Computed values

r2SCAN+rVV10 run on HF/Ge(100) at a coverage of 6.3 HF per nm², starting from the clean p(2×2) buckled-dimer surface, periodic surface cell, 1.28 nm² in area (remark: a rebuilt layer, which a real surface needn't reach; from a provisional projection) finished: mean H-Ge ICOHP (added H bonded to 1 Ge) = -6.15 eV, mean H-Ge bond order ICOBI (added H bonded to 1 Ge) = 0.93